DFT results

According to PBE, ferropseudobrookite (FeTi₂O₅) has a density ρ of 4.11 g cm⁻³, an energy relative to competing phases of 48 meV per atom and a cohesive energy (E_coh) of 6.40 eV per atom.

According to r2SCAN+U, Cs₃Co₂O₅ in Cm, monoclinic has a density ρ of 4.10 g cm⁻³ and an energy relative to competing phases of 44 meV per atom.

At the PBE level, SrCa3 in Fm-3m shows a density ρ of 1.93 g cm⁻³, an energy relative to competing phases of 26 meV per atom, a cohesive energy (E_coh) of 1.81 eV per atom and a DOS(EF) of 1.76 per eV per atom.

At the PBE level, KCr3S5 in P21/m shows a density ρ of 3.42 g cm⁻³, an energy relative to competing phases of -10 meV per atom and a cohesive energy (E_coh) of 4.04 eV per atom.

At the PBE level, Sr₃Co₂O₅Cl₂ in Immm, orthorhombic shows a density ρ of 4.61 g cm⁻³, an energy relative to competing phases of 56 meV per atom, a cohesive energy (E_coh) of 4.76 eV per atom and a DOS(EF) of 0.55 per eV per atom.

According to r2SCAN, quadruple perovskite CaPd₃V₄O₁₂ has a density ρ of 6.22 g cm⁻³, an energy relative to competing phases of 144 meV per atom, a cohesive energy (E_coh) of 5.41 eV per atom and a DOS(EF) of 0.36 per eV per atom.

According to r2SCAN, RuNbO₄ in Pc, monoclinic has a density ρ of 4.68 g cm⁻³ and a cohesive energy (E_coh) of 5.93 eV per atom.

At the r2SCAN level, Ho₂OsGa₆ in Fm3̄m, cubic shows a density ρ of 9.50 g cm⁻³, an energy relative to competing phases of 68 meV per atom and a DOS(EF) of 0.51 per eV per atom.

At the r2SCAN level, Sc₃Pt₄In in R3̄m, rhombohedral shows a density ρ of 12.09 g cm⁻³, a cohesive energy (E_coh) of 5.83 eV per atom and a DOS(EF) of 0.49 per eV per atom.

At the r2SCAN+rVV10 level, Rb₂LiTl₂Cl₅ in P4/m, tetragonal shows a density ρ of 4.64 g cm⁻³ and a cohesive energy (E_coh) of 3.24 eV per atom.

Measurements on Mg(OH)2 (P-3m1) find a cohesive energy of 2007 kJ/mol (standard enthalpy of atomization). Measurements on Mg(OH)2 (brucite, P-3m1) find a density of 2.4 g/cm³. According to r2SCAN+rVV10, brucite Mg(OH)2 in P-3m1 (no spin) has a density ρ of 2.47 g cm⁻³ and a cohesive energy (E_coh) of 4.35 eV per atom.

At the r2SCAN level, CrB₃O₆ in P6₃/mmc, hexagonal shows a density ρ of 2.47 g cm⁻³, an energy relative to competing phases of 75 meV per atom and a cohesive energy (E_coh) of 6.37 eV per atom.

At the r2SCAN+rVV10 level, SnPO₃ in P3̄, trigonal shows a density ρ of 3.83 g cm⁻³, an energy relative to competing phases of 86 meV per atom and a cohesive energy (E_coh) of 5.01 eV per atom.

According to r2SCAN+U, CuNi₂O₃ in C2, monoclinic has a density ρ of 6.77 g cm⁻³ and an energy relative to competing phases of 35 meV per atom.

According to r2SCAN+U, zircon-type SmCrO₄ has a density ρ of 5.31 g cm⁻³ and an energy relative to competing phases of -9 meV per atom.

According to r2SCAN, NaMn₂SbTe in P4mm, tetragonal has a density ρ of 4.33 g cm⁻³, an energy relative to competing phases of 21 meV per atom and a cohesive energy (E_coh) of 3.02 eV per atom.